Computed values

HSE12s gives Cd₄Zn₂Se₅Te (space group P3m1) a calculated widest gap near the Fermi level of 0.826 eV and a calculated gap between filled and empty levels of 0.826 eV.
PBEsol gives the (100) surface of Nb2RhCo2 (space group P4/mbm) (6.7 Å film) a work function of 4.1 eV.
N12 predicts that Ni substituting for Cu (site 1 of 2) in kesterite Cu2ZnSnSe4 (space group I-4) (1 in 8) has a net spin moment of the cell of 1.073 μB and a largest spin moment on one atom of 0.667 μB.
r2SCAN predicts that the (001) surface of MnGa12 (space group Im-3) (11.2 Å film) has a net moment of 0.2 μB/atom.
PBEsol gives the (10-10) surface of Sr5Mg (space group P-62m) (6.1 Å film) (remark: doubtful) a density of states within about 0.2 eV of the Fermi level of 1.420 states/eV per atom.
r2SCAN predicts that the Cl_S defect in a sheet of HfZr₂S₃Se₃ (substitution level 1/12) has a calculated widest gap near the Fermi level of 1.175 eV and a calculated gap between filled and empty levels of 0.000 eV.
PBEsol+D3 predicts that the (10-10) surface of wurtzite LiBr (space group P63mc) (3.6 Å film) has an electron affinity of 1.9 eV.
r2SCAN gives rubidium tin trichloride (space group R3̄) a lattice constant a of 8.185 Å and a lattice constant c of 19.35 Å.
r²SCAN+rVV10 predicts that the Mo_Al defect in V₃Al (space group Pm3̄n) (substitution level 1/8) (remark: doubtful: it includes the strain energy of another functional's geometry) has a substitution energy of 0.4 eV.
r2SCAN predicts that ordered Mg₀.₄Cd₀.₆S₀.₆Se₀.₄ (space group R3m) has a volume of 26 Å³/atom.
PBEsol+DMFT gives MnFeCo6Ni6 (space group P-6) a largest lasting moment of a d shell in the paramagnet of 3.335 μB and a largest instantaneous moment of a d shell of 3.547 μB.
HISS+SOC predicts that a tungsten dinitride(112̄0) slab (space group P6₄22) (12.6 Å thick film) has a work function of 5.6 eV.
r2SCAN gives the Ni_Al defect (site 1 of 3) in orthorhombic MnAl₆ (substitution level 1/24) a lattice constant a of 7.464 Å, a lattice constant b of 6.388 Å, a lattice constant c of 8.664 Å, a mean distance from the doped site to its 11 nearest neighbours of 2.629 Å and a change in volume per atom of -1.283 %.
r²SCAN+D3(BJ) gives the neutral V_O defect (site 3 of 4) in SnZrGe₂O₇ (space group C2) (supercell size: 33 atoms, reference: pure elements) a defect formation energy of 4.0 eV.
r²SCAN+rVV10 predicts that a CoNi₂Cu(112̄0) slab (space group R3̄m) (7.4 Å thick film) has a net moment of 0.8 μB/atom.
r²SCAN+SOC predicts that Pt substituting for Al in Nb2AlC MAX phase (space group P63/mmc) (1 in 8) (remark: doubtful: it includes the strain energy of another functional's geometry) has a substitution energy of 0.2 eV.